DFT results

Crystal & Space group & Case & Functional & Remark & Result \\
\hline
chalcopyrite silver aluminium selenide & - & cobalt atom occupying an aluminum lattice site, 10% Co & r2SCAN & - & total magnetic moment per cell 3.998 Bohr magnetons; largest on-site spin moment 2.513 Bohr magnetons \\
VPd3 & Pm-3m & - & PET-OMat-S (machine-learned potential) & - & wavenumber of the lowest-lying optical phonon at the Brillouin zone centre (negative if imaginary) 133.1 cm-1 \\
KPbP & P6_3mc, hexagonal & - & r2SCAN+SOC & doubtful: it includes the strain energy of another functional's geometry & formation energy per atom -0.39 eV per atom \\
(100) GaAlN2 surface & Pca2_1, orthorhombic & 8.2 Å film & r2SCAN & - & mean NN distance 1.835 Å; film thickness measured between the outermost atomic centers 6.292 Å; shortest interatomic distance d_min 1.761 Å \\
(110) VRu3Si2 surface & P4/mmm, tetragonal & 8.2 Å film & r2SCAN & doubtful & largest on-site spin moment 0.774 Bohr magnetons \\
beta-ZrSi & Cmcm & (100) surface, 9.3 Å film & BLYP & - & near-Fermi-level density of states (DOS, window half-width ≈ 0.2 eV) 0.778 states/eV per atom \\
In2B2As3Sb & Cm & (010) surface, 3.7 Å film & optB88-vdW & - & ionization potential (IP) 5.08 eV \\
Co3Pt5 & P4/mmm, tetragonal & - & HSE06 & - & theoretical bandgap 0.00 eV \\